First-principles data

[DFT-PBE] zinc indium gallium oxide (Zn4InGaO7) in P63/mmc, +2.4% equibiaxial strain in (0001), other strain components zero: E_strain = 13.38 meV per atom, mean in-plane normal stress in the tension-positive convention = 6.872 GPa
[DFT-PBE] ordered GaAl0.5In0.5Se3 in Cm: volumetric mass density = 4.704 g/cm³, average nearest-neighbor distance ⟨dNN⟩ = 2.467 Å, unit-cell edge length a = 19.12 Å, lattice parameter b = 3.828 Å, lattice constant c = 7.399 Å, β (conventional cell) = 100.2 °
[DFT-PBEsol] Ag2InSbO5 in P4mm: computed band gap = 0.00 eV
[PET-OMat-S (machine-learned potential)] lanthanum cobalt iodide (La2Co2I) in P-6m2: bulk elastic modulus = 51 GPa
[PBE+D3(BJ)] magnesium niobium telluride (Mg2NbTe2) in P63/mmc, same cell size and shape as Mg2SbTe2: average nearest-neighbor distance ⟨dNN⟩ = 2.742 Å, average distance from the Nb site to its 6 nearest neighbors = 2.926 Å
[SevenNet-l3i5 (machine-learned potential)] ordered Sr3Sn0.5Ge0.5O in Pmma, ordered Pmma structure with 33% unlike-atom pairs: formation enthalpy = -1.47 eV/atom
[RPBE] rhombohedral iron(III) fluoride (remark: not the ground state): maximum local spin moment = 4.245 Bohr magnetons; vs experimental value: ordered moment 4.45 μB (rhombohedral, for Fe, neutron diffraction)
[DFT-PBEsol] strontium rhodium niobium oxide (Sr4RhNbO8) in C2/m: average distance from the Nb site to its 6 nearest neighbors = 1.973 Å
[MACE-MPA-0 (machine-learned potential)] magnesium lanthanum lutetium oxide (MgLaLuO4) in I4mm, 6 GPa: cell volume per atom = 12.2 Å³ per atom
[DFT-PBEsol] YSn3 in Fm-3m: mean density of states in a window of roughly ±0.2 eV centred on EF = 0.706 states/eV per atom, avg. Fermi velocity vF = 6.135 10⁵ m/s
[DFT-PBEsol] beta-Ge3N4 in P63/m, started as P63/m: unit-cell edge length a = 8.094 Å, lattice constant c = 3.098 Å, volumetric mass density = 5.176 g/cm³, average nearest-neighbor distance ⟨dNN⟩ = 1.846 Å, shortest Ge nearest-neighbor distance = 1.843 Å; vs experimental value: a = 8.038, c = 3.074 Å (β); Ge3N4 (hexagonal): density 5.25 g/cm³ (powder, 298 K)
[DFT-PBEsol] ordered Ga0.5Al0.5N in P3m1: electron band mass = 0.24 m₀